First-principles data

formula & system & method & remark & binding energy (positive if bound) relative to 2 separate atoms of interstitial F 8.6 Å into the In0.5Ga0.5As (Fermi level at the VBM of In0.5Ga0.5As) [eV] & binding energy (positive if bound) relative to 2 separate atoms of interstitial F 8.6 Å into the In0.5Ga0.5As (Fermi level at mid-gap of In0.5Ga0.5As) [eV] & binding energy (positive if bound) relative to 2 separate atoms of interstitial F 8.6 Å into the In0.5Ga0.5As (Fermi level at the CBM of In0.5Ga0.5As) [eV] \\
\hline
a regular As-As bond with added 2 F near the interface of Al2O3 on As-terminated In0.5Ga0.5As(001) & 1.2 Å into the In0.5Ga0.5As from interface 2, the lower As-terminated (001) face of In0.5Ga0.5As against Al2O3 & r2SCAN & one site in one model; a lower state of another sort isn't counted; the passivant doesn't stay bonded at the defect; includes a wider rearrangement of the stack; not checked against measurements & 3.08 & 2.98 & 2.93 \\